First-principles data

PBE0-D3(BJ) on r2SCAN+rVV10 geometries run on porous OSG (SiCOH) network of composition Si₂₇C₁₈O₄₅H₅₄ with three Si atoms for every two methyl groups, one HCl molecule (remark: not checked against measurements; the glass is a bond-switching model) finished: E_sol (most stable site, vs. free gas, < 0 if bound, median of 5 cells) = -0.43 eV